First-principles data

hexagonal Ni1 Rh1 Ta1 (space group P6₃/mmc); DFT (r2SCAN); volume 13.8 Å³ per atom
monoclinic Ge1 Ni1 Sr1 (space group C2/m); DFT (r2SCAN) (remark: metallic, and in good metals electrons carry most of the heat); K/G 1.87; vl 4.03 km/s; speed of sound (transverse waves) 2.25 km/s; mean sound speed 2.51 km/s; Debye temperature TD 264 K; κph,min 0.59 W/mK